First-principles data

According to RPBE on rescaled r2SCAN geometries, a free-standing 0.42 nm diameter [100] nanowire of ZrSi2 (Cmcm) (3 atoms per repeat, as ZrSi2, in a competing spin state with moments of up to 0.45 μB that sum to 0.47 μB) has an energy per 3-atom cell above the magnetic state with local moments of up to 0.73 μB totaling 0.73 μB of 0.030 eV.